We ran HSE06 (partly with r2SCAN force constants) + T-matrix and Boltzmann transport on the Mg interstitial in wurtzite ZnO (P63mc) (+2 charge state, 1 × 10²⁰ defects per cm³, excluding phonon scattering by free carriers) (remark: the same calculation in r2SCAN missed its lab check on dopants that give free carriers; the defect's scattering is probably a little low; rough, as an atom is too loosely held to be harmonic) and found that its average phonon-defect relaxation rate 1/τ at 1.5 THz, force-constant change only is 5.3 ns⁻¹, its average phonon-defect relaxation rate 1/τ at 2 THz, force-constant change only is 11 ns⁻¹, its average phonon-defect relaxation rate 1/τ at 3 THz, force-constant change only is 97 ns⁻¹ and its average phonon-defect relaxation rate 1/τ at 4 THz, force-constant change only is 110 ns⁻¹.